Simulation summary

We ran r2SCAN on r2SCAN+rVV10 geometries on the reaction Ge-Se + H2O → Ge-OH + H-Se of one molecule with one Ge-Se bond in amorphous GeSe network (at one 2.52 Å bond picked for a low transition state, with the attacked Ge bonded to 3 Se, and the leaving Se to 2 Ge at an angle of 89° to the bond) (remark: not checked against measurements; a learned potential made the glass) and found that its energy of the molecule beside the bond before it reacts (relative to the free gas and the empty glass) is -0.19 eV.